{"compound": "orthorhombic Sc4NS3", "space_group": "Cmmm", "system": "in the Sc4BS3 lattice", "method": "HSE06", "calculated band gap [eV]": 0.00}
{"compound": "orthorhombic Hf3TiC2N2", "space_group": "Cmmm", "method": "mBEEF", "near-Fermi-level density of states (DOS, window half-width ≈ 0.2 eV) [states/eV per atom]": 0.270}
{"compound": "TaVIr6Al4", "space_group": "I4/mmm", "system": "+1.2% uniaxial strain along [001]", "method": "PBEsol", "calculated band gap [eV]": 0.00}
{"compound": "orthorhombic MoIrSi (molybdenum iridium silicide)", "space_group": "Imma", "method": "rVV10", "remark": "doubtful: it includes the strain energy of another functional's geometry", "E_f [eV per atom]": -0.19}
{"compound": "tetragonal Rb2PBr5", "space_group": "I4mm", "method": "r2SCAN+D3(BJ)", "remark": "doubtful: it includes the strain energy of another functional's geometry", "E_f [eV per atom]": -1.36}
{"compound": "orthorhombic BaScLiSSe2", "space_group": "Cmcm", "system": "under biaxial strain of -1% in the (100) plane", "method": "r2SCAN", "energy relative to the unstrained structure [meV per atom]": 1.633, "mean in-plane stress (negative in compression) [GPa]": -1.126}
{"compound": "monoclinic Li2MgI4 (lithium magnesium iodide)", "space_group": "C2/m", "method": "PBEsol", "remark": "doubtful", "me* [m₀]": 0.56}
{"compound": "hexagonal intermetallic LaPdPb", "space_group": "P6_3mc", "method": "rev-vdW-DF2", "average volume per atom [A^3/atom]": 26.0}
{"compound": "β-HfMo2O8", "system": "under biaxial strain of +1% in the (001) plane", "method": "PBEsol", "average volume per atom [A^3/atom]": 13.0}
{"compound": "cubic ordered InSb0.25P0.75", "space_group": "Pm-3m", "method": "r2SCAN", "E_f [eV per atom]": 0.00}
{"compound": "orthorhombic TaNb3AsN3", "space_group": "Pmm2", "method": "OFR2", "near-Fermi-level density of states (DOS, window half-width ≈ 0.2 eV) [states/eV per atom]": 0.435}
{"compound": "tetragonal intermetallic ZrZn5Ga", "space_group": "P4/mmm", "method": "SevenNet-0 (machine-learned potential)", "remark": "doubtful: it relaxed to a cell whose proportions differ from the given one's by over 8%", "average volume per atom [A^3/atom]": 17.7}
{"compound": "TiRhZn", "space_group": "P-3m1", "method": "HSE06", "near-Fermi-level density of states (DOS, window half-width ≈ 0.2 eV) [states/eV per atom]": 0.353}
{"compound": "tetragonal intermetallic RuCu3Al4", "space_group": "P4/mmm", "method": "r2SCAN", "volumetric mass density [g/cm³]": 6.360, "mean NN distance [Å]": 2.554, "a-axis length [Å]": 3.043, "c lattice constant [Å]": 11.27, "mean bond length between the Cu site and its 14 nearest neighbours [Å]": 2.744}
{"compound": "monoclinic ordered Si0.5Ge0.5", "space_group": "Cm", "system": "at 3 GPa", "method": "GFN1-xTB (tight binding)", "average volume per atom [A^3/atom]": 22.3}
{"compound": "rhombohedral intermetallic SrAu", "space_group": "R-3m", "method": "r2SCAN", "volumetric mass density [g/cm³]": 6.527, "mean NN distance [Å]": 3.011, "a-axis length [Å]": 4.735, "c lattice constant [Å]": 22.37, "mean bond length between the Au site and its 3 nearest neighbours [Å]": 2.735}
{"compound": "hexagonal intermetallic Ni6HfAl", "space_group": "P-6m2", "method": "TM", "near-Fermi-level density of states (DOS, window half-width ≈ 0.2 eV) [states/eV per atom]": 0.939}
{"compound": "tetragonal Ca4Bi2O (calcium bismuth oxide)", "space_group": "I4/mmm", "system": "shear strain of +4.5% between the [001] and [110] directions", "method": "r2SCAN", "energy relative to the unstrained structure [meV per atom]": 4.790, "shear stress τ [GPa]": 1.296}
{"compound": "MgAgInSe3", "space_group": "Cm", "method": "PBEsol+SOC", "calculated smallest direct gap [eV]": 0.191}
{"compound": "NiAs-type TiS", "method": "vdW-DF3-opt1", "remark": "without LO-TO splitting", "top zone-centre optical mode [cm-1]": 356}
{"compound": "Cu2GaBTeSe3", "space_group": "P1", "method": "r2SCAN", "average volume per atom [A^3/atom]": 20.5}
{"compound": "rhombohedral Zr3Si4C7", "space_group": "R3m", "method": "HSE06", "wavenumber of the lowest-lying optical phonon at the Brillouin zone centre (negative if imaginary) [cm-1]": -46.38}
{"compound": "tetragonal YSi2TaS8", "space_group": "I-4m2", "method": "HSE06", "me* [m₀]": 1.09}
{"compound": "rhombohedral HfSeH2", "space_group": "R3m", "method": "mBEEF", "remark": "doubtful", "me* [m₀]": 0.33}
{"compound": "rhombohedral Cd2Zn3Se3Te2", "space_group": "R3m", "system": "under biaxial strain of +1% in the (11-20) plane", "method": "Stillinger-Weber (force field)", "average volume per atom [A^3/atom]": 27.1}
{"compound": "orthorhombic Li2SOH2", "space_group": "Pmn2_1", "method": "r2SCAN", "calculated band gap [eV]": 3.79}
{"compound": "hexagonal Al2C (aluminum carbide)", "space_group": "P6_3/mmc", "method": "rev-vdW-DF2", "average volume per atom [A^3/atom]": 13.2}
{"compound": "Be3MgSeTe3", "space_group": "R3m", "system": "-2.4% uniaxial strain along [0001]", "method": "GFN1-xTB (tight binding)", "wavenumber of the lowest-lying optical phonon at the Brillouin zone centre (negative if imaginary) [cm-1]": 48.15}
{"compound": "2H-CuGaO2", "expt.": "CuGaO2 (phase not stated): optical gap = 3.6 eV (direct absorption edge, at F and L points)", "method": "MN15", "calculated band gap [eV]": 4.83}
{"compound": "orthorhombic Ca2BiInS5 (calcium bismuth indium sulfide)", "space_group": "Cmc2_1", "method": "PBEsol", "E_f [eV per atom]": -1.21}
{"compound": "tetragonal Sr2Mn2OTe2F2", "space_group": "I4/mmm", "method": "r2SCAN+rVV10", "highest spin magnetic moment among all atomic sites [μB]": 4.130}
{"compound": "orthorhombic Cu2GeS3", "space_group": "Cmc2_1", "method": "r2SCAN", "remark": "doubtful", "hole conductivity effective mass (directional harmonic mean) [m₀]": 0.366}